We ran r2SCAN+rVV10 on P-3m1 ThCu2P2(0001) on Fm-3m AgBr(111) and found that its W$_{sep}$ is 1.01 J/m², its shortest interatomic distance across the interface is 2.64 Å and its potential step due to the interface dipole is -0.869 eV.
We ran r2SCAN+rVV10 on In (101) [I4/mmm] on Ta$_5$Si$_3$ (101) [I4/mcm], fit 2 and found that its W$_{sep}$ is 2.56 J/m², its shortest interatomic distance across the interface is 2.86 Å and its ΔΦ (In relative to Ta$_5$Si$_3$) is 0.0688 eV.
We ran r2SCAN+rVV10 on Li (110) [Im$\bar{3}$m] on NbGa$_3$ (001) [I4/mmm], fit 4 and found that its W$_{sep}$ is 2.21 J/m², its shortest interatomic distance across the interface is 2.58 Å and its ΔΦ (Li relative to NbGa$_3$) is -1.41 eV.
We ran r2SCAN+rVV10 on Fm-3m CoSi2(111) on Fm-3m ZrO2(111), fit 2 (remark: this method failed a lab check: work of separation) and found that its W$_{sep}$ is 1.19 J/m².
When TiRe (100) [Pm$\bar{3}$m] on Al (100) [Fm$\bar{3}$m] is calculated with r2SCAN+rVV10, the W$_{sep}$ is 5.23 J/m², the shortest interatomic distance across the interface is 2.54 Å and the ΔΦ (TiRe relative to Al) is 0.345 eV.
We ran r2SCAN+rVV10 on Pm-3m YbPd(110) on P-31m Ta2N(10-10) and found that its W$_{sep}$ is 2.79 J/m², its shortest interatomic distance across the interface is 2.40 Å and its ΔΦ (YbPd relative to Ta$_2$N) is -0.945 eV.
When Ir$_4$Si$_5$ (100) [P2$_1$/m] on W (100) [Im$\bar{3}$m] is calculated with r2SCAN+rVV10, the W$_{sep}$ is 4.99 J/m², the shortest interatomic distance across the interface is 2.40 Å and the ΔΦ (Ir$_4$Si$_5$ relative to W) is 0.336 eV.
We ran r2SCAN+rVV10 on PtP$_2$ (110) [Pa$\bar{3}$] on MgGeN$_2$ (010) [Pna2$_1$] and found that its W$_{sep}$ is 1.89 J/m², its shortest interatomic distance across the interface is 1.64 Å and its potential step due to the interface dipole is 1.04 eV.
We ran r2SCAN+rVV10 on F-43m YPtSb(110) on F-43m BeTe(110) and found that its W$_{sep}$ is 0.765 J/m², its shortest interatomic distance across the interface is 2.25 Å and its potential step due to the interface dipole is -0.543 eV.
We ran r2SCAN+rVV10 on NaRhO$_2$ (0001) [R$\bar{3}$m] on GaF$_3$ (01$\bar{1}$2) [R$\bar{3}$c] and found that its W$_{sep}$ is 0.862 J/m², its shortest interatomic distance across the interface is 2.10 Å and its potential step due to the interface dipole is -4.23 eV.
We ran r2SCAN+rVV10 on Sr$_3$P$_2$O$_8$ (0001) [R$\bar{3}$m] on InGaSb$_2$ (100) [P$\bar{4}$m2] [zincblende (110)] and found that its W$_{sep}$ is 0.240 J/m², its shortest interatomic distance across the interface is 3.33 Å and its potential step due to the interface dipole is -0.357 eV.
When LaTe (100) [Fm$\bar{3}$m] on W (100) [Im$\bar{3}$m] is calculated with r2SCAN+rVV10, the W$_{sep}$ is 2.76 J/m², the shortest interatomic distance across the interface is 2.87 Å and the ΔΦ (LaTe relative to W) is -1.48 eV.
We ran r2SCAN+rVV10 on Ti$_2$O$_3$ (01$\bar{1}$2) [R$\bar{3}$c] on CuAl$_2$ (110) [I4/mcm] and found that its W$_{sep}$ is 1.50 J/m², its shortest interatomic distance across the interface is 1.85 Å and its ΔΦ (Ti$_2$O$_3$ relative to CuAl$_2$) is -1.48 eV.
We ran r2SCAN+rVV10 on MgWO$_4$ (010) [P2/c] on CuInS$_2$ (101) [I$\bar{4}$2d], fit 2 and found that its W$_{sep}$ is 0.469 J/m², its shortest interatomic distance across the interface is 2.09 Å and its potential step due to the interface dipole is -0.578 eV.
We ran r2SCAN+rVV10 on I4/mmm SrGa4(101) on R-3m GeSb2Te4(0001) (remark: this method failed a lab check: work of separation) and found that its W$_{sep}$ is 0.883 J/m².
We ran r2SCAN+rVV10 on C2/m Ga2O3(100) on P-1 Nb2Se9(010) and found that its W$_{sep}$ is 0.325 J/m², its shortest interatomic distance across the interface is 2.55 Å and its potential step due to the interface dipole is 0.471 eV.